[r²SCAN+rVV10] intermetallic U8VMo2Tc (Imm2): heat of formation = -0.03 eV/atom
[GGA-PBEsol] Hf2TiSnB4 (R-3m): heat of formation = -0.87 eV/atom
[GGA-PBEsol] AuIn4Li4Mg4Pt3 (P-43m): heat of formation = -0.60 eV/atom
[r²SCAN] scandium ruthenium antimonide ScRuSb (P4_2/mmc): heat of formation = -0.63 eV/atom
[r²SCAN] Br2Cu2Se2Sn (R-3m): heat of formation = -0.41 eV/atom
[r²SCAN] intermetallic Pr23Ir7Tl4 (P6_3mc): heat of formation = -0.53 eV/atom
[r²SCAN] GeHgS4Zn (I-4): heat of formation = -0.51 eV/atom
[r²SCAN] AsIr4Si3 (Cmc2_1): heat of formation = -0.63 eV/atom
[r²SCAN+rVV10] Ag3AuGa2In2Te8 (P-4): heat of formation = -0.29 eV/atom
[r²SCAN] Sb3Sc2Te (P4mm): heat of formation = -0.74 eV/atom
[r²SCAN] potassium magnesium arsenide KMgAs (P4/nmm): heat of formation = -0.86 eV/atom
[HSE06+D3] CuC2H6SeCl (P2_1/c): heat of formation = -0.24 eV/atom
[r²SCAN+rVV10] PrS3Si (P2_1/c): heat of formation = -1.59 eV/atom
[r²SCAN+rVV10] chromium aluminum phosphide CrAlP (I4mm): heat of formation = -0.33 eV/atom
[HSE] Al2O5Si (C2/c): heat of formation = -2.98 eV/atom; vs lab value: Al2O5Si (sillimanite, Pnma): formation enthalpy -2586.1 kJ/mol (298.15 K)
[r²SCAN] lead lanthanum tin sulfide PbLa4SnS8 (I-4): heat of formation = -1.93 eV/atom
[r²SCAN+rVV10] intermetallic AgGa3 (Pmm2): heat of formation = 0.07 eV/atom
[r²SCAN] Ga2GeTe (I-42d): heat of formation = -0.24 eV/atom
[r²SCAN] Rb4KTlCd2Ga2Se8 (P21): heat of formation = -1.09 eV/atom
[r²SCAN] AlAsCdGe3SSi3 (R3m): heat of formation = -0.26 eV/atom
[r²SCAN] calcium cobalt germanide Ca3Co4Ge4 (I-43m): heat of formation = -0.44 eV/atom
[r²SCAN] magnesium germanium diarsenide (MgGeAs2) (P-4m2): heat of formation = -0.30 eV/atom
[r²SCAN+rVV10] Pt2Sn2TeS (P21): heat of formation = -0.58 eV/atom
[r²SCAN] AgZn2Al (P-6m2): heat of formation = 0.01 eV/atom